## amorphous InGaZnO4, O atom (bonded to 2 In and 1 Ga; 2.80 Å from the defect) at an O vacancy (charge 0; the missing O was bonded to 2 In and 1 Ga; nearest metals In at 1.9 Å, In at 1.9 Å, Ga at 3.0 Å, In at 3.1 Å and Ga at 3.5 Å)
r²SCAN results
remark: not checked against measurements; a learned potential made the glass; with the core hole its sign may differ
initial-state contribution to the O 1s binding energy shift from the average over O atoms in the defect-free film: -0.17 eV
initial-state ΔBE(O 1s) vs. the same atom without the defect: 0.22 eV